Calculated properties

Formula	System	Functional	Result
otherwise H-terminated Si(001)-2×1	band of the Ge-H stretch of GeH2 bonded to two Si (the lower in wavenumber of 2 such; one mode per cell) at the reacting site before the step Cl* + H* → HCl(g) (with both atoms from the first of two neighbouring top atoms that aren't dimerised (SiH-Cl and GeH-H); each site atom also has an outer H), 2.4 nm² cell	PBEsol	mean internuclear distance r of the bonds taking part in the stretch 1.548 Å
hydroxylated m-HfO2(-111) (2.3 terminal OH and 2.3 μ-OH per nm²)	band of the O-H stretch of hydrogen-bonded OH bonded to two Hf (2 modes per cell) at the reacting site before the step O-H* + Hf(OMe)4 → O-Hf(OMe)3* + MeOH, 1.3 nm² cell	r2SCAN+rVV10	mean internuclear distance r of the bonds taking part in the stretch 0.997 Å; axial component of the bond's Cartesian interatomic force constant 34.0 eV/Å²; H-bond length d(H···O) 1.73 Å